We ran PET-OMat-S+D3(BJ) (machine-learned potential) on an ultrathin sheet of Ba1 S1 Se1 in No. 63 (2-layer) and found that its energy of cleavage is 0.50 J m⁻².

We ran r2SCAN+D3(BJ) on a sheet of NbMo3S4Se4 in Cm (2 layers) and found that its energy of cleavage is 0.49 J m⁻².

When an ultrathin sheet of As in No. 164 (4-layer) is calculated with r2SCAN+D4, the energy of cleavage is 0.27 J m⁻².

When an ultrathin sheet of Co1 Mn1 O4 in No. 12 (1 monolayer) is calculated with r2SCAN+D3(BJ), the energy of cleavage is 0.30 J m⁻².